First-principles data

When Al(CH$_3$)$_3$* → Al(CH$_3$)$_2$* + CH$_3$* on Al/Rh-terminated RhAl(110) with 15.8 Rh/nm² preadsorbed (supercell area of 1.01 nm²) is calculated with r²SCAN+rVV10//rev-vdW-DF2 (remark: the same calculation in rev-vdW-DF2 missed its lab check on clean surfaces' barriers; an adsorbed state may be short-lived; only an estimate, as no saddle converged; further bonds break past the saddle), the E$_{TS}$ − E(separately adsorbed products) is 0.32 eV.
We ran RPBE//rev-vdW-DF2 on the reaction SiHCl3* → SiHCl2* + Cl* on Si-terminated Mo3Si(110) precovered with 5.9 I per nm² (1.35 nm² cell) (remark: an adsorbed state may be short-lived; the layer rearranges into a higher form than its reference, and a lower one may exist; only an estimate, as no saddle converged) and found that its E$_{TS}$ − E(separately adsorbed products) is 0.28 eV.
We ran RPBE//rev-vdW-DF2 on the decomposition SiH$_3$CH$_3$* → CH$_3$* + SiH$_3$* at 0.6 iPr-dad nm⁻² precoverage on Co/Si-terminated CoSi(100) (1.56 nm² cell, iPr-dad: 1,4-diisopropyl-1,4-diazabutadiene) (remark: the barrier may be too high, as the path starts above the reactants' lowest state) and found that its E$_{TS}$ − E(separately adsorbed products) is 1.20 eV and its TS energy vs. gas-phase reactant is 0.78 eV.
We ran optB88-vdW//rev-vdW-DF2 on N$_2$O(ads) → N$_2$(ads) + O(ads) on Mo(110) at a C$_6$H$_6$ precoverage of 1.7 nm⁻² (supercell area of 1.75 nm²) (remark: the same calculation in rev-vdW-DF2 missed its lab check on clean surfaces' barriers) and found that its E$_{TS}$ − E(separately adsorbed products) is 3.20 eV and its TS energy vs. gas-phase reactant is -3.03 eV.
We ran RPBE//rev-vdW-DF2 on SiH$_3$Cl(a) → SiH$_2$Cl(a) + H(a) on Si-terminated t-WSi$_2$(112) predosed to a coverage of 8.0 Cl atoms/nm² (supercell area of 1.24 nm²) (remark: the surface itself rearranges; the layer rearranges into a lower form than its reference; the layer rearranges into a higher form than its reference, and a lower one may exist; the layer has a lower arrangement that the search missed; may include a further rebuilding of the surface) and found that its E$_{TS}$ − E(separately adsorbed products) is 1.36 eV.